Simulation summary

Formula  Symmetry  Method  Result
K3P  #194  GW (G0W0@r2SCAN)  calculated bandgap energy 1.1 eV
V2FePd6  Fmmm  DFT (r2SCAN)  net spin moment 0.0 μB/atom
NiAl  #12  DFT (r2SCAN)  Ni–Al nearest-neighbor distance 2.36 angstrom
Hf3Co5B2  #127  DFT (r2SCAN)  N_5d(EF) of Hf in states/(eV·Hf atom) 0.24; N_3d(EF) of Co in states/(eV·Co atom) 0.29; N_2p(EF) of B in states/(eV·B atom) 0.13